Computed values

Ca<sub>5</sub>GeSe<sub>6</sub> (space group C2/m, No. 12), (131) slab, terminated by Ca<sub>5</sub>GeSe<sub>6</sub> over Ca<sub>5</sub>GeSe<sub>6</sub>, from the bulk band edges / HSE / ionization energy: 5.0 eV
Cd<sub>3</sub>MgTe<sub>4</sub> (space group Amm2, No. 38), (010) slab, terminated by MgCdTe<sub>2</sub> over Cd<sub>2</sub>Te<sub>2</sub>, from the bulk band edges / r2SCAN+rVV10 / ionization energy: 5.6 eV
chalcopyrite silver aluminum ditelluride, (110) slab, terminated by Te over AgAl, from the bulk band edges / HSE / ionization energy: 5.7 eV
monoclinic calcium pyroniobate, (001) slab, terminated by CaO over O, from the bulk band edges / HSE / ionization energy: 7.3 eV
Zn<sub>4</sub>Se<sub>3</sub>S (space group P-43m, No. 215), (110) slab, terminated by Zn<sub>2</sub>SeS over Zn<sub>2</sub>Se<sub>2</sub>, from the bulk band edges / r²SCAN / ionization energy: 6.0 eV
HfSr<sub>2</sub>S<sub>4</sub> (space group Pbam, No. 55), (111) slab, terminated by 2 S over Sr, from the bulk band edges / r2SCAN+rVV10 / ionization energy: 4.5 eV
InNiSr<sub>3</sub>O<sub>6</sub> (space group C2/c, No. 15), (010) slab, terminated by 2 Sr over 2 O, from the bulk band edges / r2SCAN+U / ionization energy: 3.1 eV
Ba2PtO3 (space group Immm), (110) surface, ending in O over Ba2PtO2, from the bulk band edges / HSE / ionization energy: 4.5 eV
CaBa<sub>2</sub>SeO<sub>6</sub> (space group Fm-3m, No. 225), (100) slab, terminated by O over 2 Ba, from the bulk band edges / HSE / ionization energy: 4.9 eV
WLuO<sub>4</sub> (space group P2/c, No. 13), (001) slab, terminated by half a plane of O over half a plane of O and O, from the bulk band edges / r2SCAN+U / ionization energy: 5.4 eV
Zn2InPN4 (space group Pmn21), (110) surface, ending in In over N, from the bulk band edges / r²SCAN / ionization energy: 4.9 eV
Sr<sub>2</sub>PtO<sub>8</sub>H<sub>8</sub> (space group P2<sub>1</sub>/c, No. 14), (100) slab, terminated by H over O, H and O, from the bulk band edges / r²SCAN / ionization energy: 5.2 eV
rubidium tetraiodozincate (Rb<sub>2</sub>ZnI<sub>4</sub>) (space group P2<sub>1</sub>/m, No. 11), (010) slab, terminated by I over Rb<sub>2</sub>ZnI<sub>2</sub>, from the bulk band edges / r2SCAN+rVV10 / ionization energy: 6.2 eV
Nb<sub>2</sub>Ca<sub>4</sub>O<sub>9</sub> (space group P2<sub>1</sub>/c, No. 14), (10-3) slab, terminated by O over CaNb<sub>2</sub>O<sub>4</sub>, from the bulk band edges / HSE / ionization energy: 6.8 eV
VSbO<sub>5</sub> (space group C2/c, No. 15), (100) slab, terminated by O over O and VSbO, from the bulk band edges / HSE / ionization energy: 9.5 eV
normal spinel magnesium gallium oxide, (110) slab, terminated by half a plane of Ga over O, from the bulk band edges / r²SCAN / ionization energy: 7.1 eV
Zn3MnSe4 (space group I-42m), (110) surface, ending in Zn2Se2 over ZnMnSe2, from the bulk band edges / HSE / ionization energy: 6.3 eV
CrScS<sub>3</sub> (space group R-3, No. 148), (0001) slab, terminated by Sc over 3 S, from the bulk band edges / HSE / ionization energy: 7.8 eV
BaSr3Bi2O (space group I4mm), (110) surface, ending in half a plane of Sr over BaSrBi2O, from the bulk band edges / r2SCAN+rVV10 / ionization energy: 2.5 eV
BiLaO<sub>4</sub> (space group C2/c, No. 15), (021) slab, terminated by half a plane of O over O, half a plane of O and O, from the bulk band edges / HSE / ionization energy: 7.2 eV
MgZnSn2As4 (space group I-4), (101) surface, ending in half a plane of As over Mg, from the bulk band edges / HSE / ionization energy: 4.7 eV
C<sub>16</sub>H<sub>14</sub>CaN<sub>2</sub>O<sub>4</sub> (space group C2/c, No. 15), (11-1) slab, terminated by O (out of COH<sub>2</sub>) over H, half a plane of H, CH<sub>2</sub> (out of COH<sub>2</sub>) and C<sub>3</sub>OH, from the bulk band edges / HSE / ionization energy: 6.2 eV
Ga<sub>3</sub>Ru (space group P4<sub>2</sub>/mnm, No. 136), (111) slab, terminated by Ga over 2 Ga, from the bulk band edges / r²SCAN / ionization energy: 4.7 eV
ordered CdTe0.25Se0.25S0.5 (110) (space group I-42m, #121), Cd termination above 2 S, from the bulk band edges / r2SCAN+rVV10 / ionization energy: 5.8 eV